Calculated properties

Compound & Space group & Theory & Density of states within about 0.2 eV of the Fermi energy [states/eV per atom] & ⟨v$_{F}$⟩ [10⁵ m/s] & Voigt–Reuss–Hill shear modulus [GPa] & Modulus of elasticity (Hill average) [GPa] & Single-crystal elastic constant C11 [GPa] & Single-crystal elastic constant C12 [GPa] \\
\hline
ordered PtGe$_{0.5}$Si$_{0.5}$ & P4/mmm & DFT (PBE) & 0.453 & 7.433 & 15.02 & 43.73 & 180.6 & 154.7 \\